First-principles data

amorphous InGaZnO$_{4}$ with a low mass density of 5.24 g cm⁻³, O atom (bonded to 1 In and 2 Ga at 1.81 to 2.23 Å), sample 3, generated by quenching, no defect introduced | r2SCAN with semicore states (remark: such values missed their lab check; a learned potential made the glass) | quadrupole coupling C_Q of ¹⁷O 5.23 MHz
cleavage of the Si–Si bond in the Si cluster model SiH(SiH$_{3}$)(OH)-SiH$_{3}$ by aqueous F⁻, 3 additional explicit H₂O, etchant at 1 mol L⁻¹, associative reaction path | LC-ωPBE-D3(BJ)/SMD//B3LYP-D4 (remark: this method missed its lab check) | Gibbs energy of the reactant complex relative to the separated reactants (25 °C) 24.0 kJ/mol | Gibbs energy of the first transition state relative to the separated reactants (Si-F forms, 25 °C) 51.4 kJ/mol | Gibbs energy of the first intermediate relative to the separated reactants (adduct, 25 °C) 40.8 kJ/mol | Gibbs energy of the second intermediate relative to the separated reactants (with the bond broken and a new group on the center, 25 °C) 71.0 kJ/mol | Gibbs energy of the product complex relative to the separated reactants (25 °C) -44.9 kJ/mol
organosilicate glass (SiCOH) with two methyl groups to three Si (modelled as Si27C18O45H54), reaction Si-CH3 + CH3OH → Si-OCH3 + CH4 of one molecule with one Si-CH3 bond, at one 1.83 Å bond picked as typical, with the attacked Si bonded to 3 O and 1 C, and the leaving C to 3 H and 1 Si at angles of 109°, 111° and 112° to the bond | PBE0-D3(BJ) on r2SCAN+rVV10 geometries (remark: the same calculation in r2SCAN+rVV10 missed its lab check on reaction energies; the glass is a bond-switching model) | reaction energy (from the free gas and the empty glass, with the by-product removed to the gas, negative if favourable) -1.16 eV
a shorted capacitor of polar (Pca21) ZrO2 (111) between Si-ended CoSi2(111) electrodes, 6 cation planes thick, fluorite-type CoSi2 strained to fit the film, abrupt single-domain model, polarization counted from cubic fluorite | RPBE on r2SCAN+rVV10 geometries (remark: not checked against measurements) | out-of-plane electric field in the film (negative if it opposes the polarization) 0.6 MV/cm
AlRu (space group Pm$\bar{3}$m), He trapped at a vacancy of Ru | r²SCAN (remark: not checked against measurements) | log10 of the vacancies per host atom needed to trap half of the He (100 °C) -41.9 | log10 of the vacancies per host atom needed to trap half of the He (400 °C) -23.2 | log10 of the vacancies per host atom needed to trap half of the He (800 °C) -14.6
bare (001) surface of monoclinic HfO$_{2}$, C atom (in C2H6Al; bonded to 3 H and Al) of reacted AlMe3 (split into C2H6Al (on Hf and O) and CH3 (on Hf)), adsorbed at an areal density of 0.95/nm² | PBEsol ΔSCF on r2SCAN+rVV10 geometries (remark: its lab check passed, but had no case like this; the surface is metastable, as it has a lower form; other products may be lower) | core-level C 1s binding energy (from the vacuum level of the adsorbate-free surface, calibrated to one measured line) 289.06 eV
diamond-cubic Ge, point defect H$_\text{i}$, defect charge of -1 | GGA-PBEsol (remark: from a small supercell, whose images affect the defect strongly; the host's gap nearly or wholly closes in this functional; sensitive to a small gap between the defect's levels) | stretching force constant between H and Ge (the nearest Ge) 4.0 eV/Å² | stretching force constant between H and Ge (the 2nd to 4th nearest Ge) -0.4 eV/Å² | stretching force constant between H and Ge (the 5th to 7th nearest Ge) 0.7 eV/Å² | stretching force constant between H and Ge (the 8th to 10th nearest Ge) 0.1 eV/Å²
bare C54-TiSi2(001), reaction HfCl4 → HfCl3* + Cl* at a full inhibitor layer of acetylacetone (enol) (bound by Hacac → C5H7O2* + H*; 2.6 per nm²), 1.57 nm² cell, gas at 10 Pa | transition-state theory on optB88-vdW//r2SCAN+rVV10 (remark: not checked against measurements; an unconfirmed saddle; other bonds change too; the inhibitors move aside, over an unknown barrier; the slab has a lower form; with estimated vibrations) | Arrhenius activation energy of the reaction from the adsorbed state (250 °C) 1.17 eV | log10 of the rate constant of the reaction from the adsorbed state in s⁻¹ (250 °C) 1.9 | log10 of the reverse rate constant in s⁻¹ (250 °C) 9.5 | log10 of the forward rate per site in s⁻¹, ignoring the reverse reaction (250 °C) -7.2
the gas-phase silylation Ti(N(CH3)2)2Cl2 + SiH4 → Ti(N(CH3)2)(SiH3)Cl2 + HN(CH3)2 | transition-state theory with Eckart tunneling on ωB97M-V//ωB97X-D3(BJ) (remark: not checked against measurements) | log10 of the rate constant in cm³ molecule⁻¹ s⁻¹ (100 °C, high-pressure limit) -34.7 | log10 of the rate constant in cm³ molecule⁻¹ s⁻¹ (200 °C, high-pressure limit) -30.3 | log10 of the rate constant in cm³ molecule⁻¹ s⁻¹ (300 °C, high-pressure limit) -27.4 | log10 of the rate constant in cm³ molecule⁻¹ s⁻¹ (400 °C, high-pressure limit) -25.3
the reactant complex of the gas-phase ligand exchange Al(CH3)2Cl + SiH3N(CH3)2 → Al(N(CH3)2)(CH3)2 + SiH3Cl, singlet | ωB97X-D3(BJ) | Al-Cl distance (bond that the reaction breaks) 2.17 Å | Al-Cl Mayer bond order (bond that the reaction breaks) 0.97 | Si-N distance (bond that the reaction breaks) 1.80 Å | Si-N Mayer bond order (bond that the reaction breaks) 0.86 | Al-N distance (bond that the reaction forms) 2.04 Å | Al-N Mayer bond order (bond that the reaction forms) 0.49
Lu3Ir2Ge3 (space group Cmcm), r2SCAN structure, axes a < b < c | LAK + Boltzmann transport with a constant mean free path (remark: the same calculation in r2SCAN missed its lab check; the mean Hall coefficient's sign depends on the scattering that is assumed; so anisotropic that a polycrystal's value can lie far from the mean) | ordinary weak-field Hall coefficient at 295 K (negative if electron-like) (field along a) -7.91 ×10⁻¹⁰ m³/C | ordinary weak-field Hall coefficient at 295 K (negative if electron-like) (field along b) 0.914 ×10⁻¹⁰ m³/C | ordinary weak-field Hall coefficient at 295 K (negative if electron-like) (field along c) 2.19 ×10⁻¹⁰ m³/C | ordinary weak-field Hall coefficient at 295 K (negative if electron-like) (averaged over directions) -1.60 ×10⁻¹⁰ m³/C
gaseous C6H5I, name: iodobenzene | binary-encounter-Bethe (BEB) theory on Hartree-Fock orbitals with an ωB97M-V threshold (remark: not checked against measurements) | total electron-impact ionization cross section at 10 eV 0.336 Å² | total electron-impact ionization cross section at 12 eV 1.60 Å² | total electron-impact ionization cross section at 15 eV 3.78 Å² | total electron-impact ionization cross section at 20 eV 7.47 Å² | total electron-impact ionization cross section at 30 eV 12.6 Å² | total electron-impact ionization cross section at 50 eV 16.6 Å²